First-principles data

inward diffusion of N at the Ru(0001) surface, the most weakly bound atom of an adsorbed layer of 10.5 N atoms/nm² (6 per cell), with the others left on the surface, from its most stable site on the surface to that up to 2.15 Å deep by BEEF-vdW on rescaled rev-vdW-DF2 geometries (remark: not checked against measurements; metastable, as a structure with two adatoms bonded lies lower) → ZPE-uncorrected overall barrier 1.72 eV